FeNi2Au in P4/mmm / DFT-r2SCAN / total magnetic moment per atom: 1.19 μ_B/atom
Cs₄LiInSn₃ in #9 / DFT-HSE06 / calculated bandgap: 1.11 eV
CaLaNi₄Pt₆ in #191 / DFT-r2SCAN / shear elastic modulus: 79 GPa / modulus of elasticity: 205 GPa
Mn₃SnB(1 1 0) surface in #221 / DFT-r2SCAN / surface formation energy: 1.61 J/m^2
D03 Fe₃Ni(3 1 1) surface / DFT-r2SCAN / workfunction: 4.08 eV
MgRu₅ in #149 / DFT-r2SCAN / total magnetic moment per atom: 0.00 μ_B/atom
Mn₈Ge(2 1 1) surface in #139 / DFT-r2SCAN / surface formation energy: 1.72 J/m^2
La₂FeTiPN₃(1 0 2) surface in #129 / DFT-r2SCAN / surface formation energy: 1.19 J/m^2
Cd₂TiF₆ in #148 / r2SCAN+U / ΔHf: -2.83 eV per atom
MnGa₂ in #123 / DFT-r2SCAN / mass density: 6.71 g/cm^3 / E_coh per atom: 3.13 eV per atom / DOS at EF: 0.378 per eV per atom
HfO(CO₃) in #189 / r2SCAN+rVV10 / calculated minimum direct band gap: 5.09 eV
SrIn₂RuO₆ in #14 / DFT-r2SCAN (remark: the magnetic order is undecided) / max. atomic moment: 1.13 Bohr magnetons / saturation magnetisation μ_0M_s: 0.14 T / magnitude of the spin polarisation of the Fermi-level density of states: 99 % / energy advantage of parallel spin alignment over the best alternative arrangement: 0.0 meV per magnetic atom